DFT results

* BiZnCu, Sn-on-Bi substitution in a sheet, 1 in every 8 substituted: r2SCAN meta-GGA (remark: doubtful) work function 4.03 eV
* Sn₆Cu₄AuCo [C2/m], (100) slab, film thickness 18.7 Å: r2SCAN meta-GGA work function 4.59 eV
* AuZr₄Ge [P4/mcc], (101) slab, film thickness 8.4 Å: HSEsol work function 3.69 eV
* Sc4Pd2Al [R-3m], (0001) surface, 7.3 Å film: DFT (PBEsol) work function 2.73 eV
* CuC4N2H4Cl2, sheet: DFT-LDA (remark: doubtful: the run may have ended in a false, metastable or unconverged electronic or spin state) work function 5.16 eV
* AlCa₂Sr [P4/mmm], (110) slab, film thickness 5.3 Å: DFT-LDA work function 2.02 eV
* Ni₃Sr₂ [Cmce], (110) slab, film thickness 6.7 Å: HSE12 work function 2.65 eV
* InZnY₂ [Fm3̄m], (110) slab, film thickness 12.8 Å: DFT (PBEsol) work function 3.73 eV